Simulation summary

Formula	System	Method	Remark	net Bader charge of the nickel atom in the ground state [e]	Bader charge on Ni in the core-hole state, including the charge of the hole [e]
clean (010)-oriented NiSi surface (Pnma convention, b shorter than a and c)	surface Ni atom (bonded to 4 Si, and to N of the adsorbate; 0.3 Å above the adsorbate-free surface's top heavy atom) beside intact adsorbed N2, 0.89 nm⁻² coverage	r2SCAN on r2SCAN+rVV10 geometries	the thin slab distorts; the surface is metastable, as it has a lower form	-0.23	0.10
bare NiAl(110)	surface Ni atom (bonded to 6 Al and 4 Ni, and to W of the adsorbate; 0.1 Å below the adsorbate-free surface's top heavy atom) beside reacted W(CO)6 (split into C5O5W (on Al and Ni) and CO (on Ni)), coverage 1.08 per nm²	r2SCAN on r2SCAN+rVV10 geometries	other products may be lower	-1.70	-0.88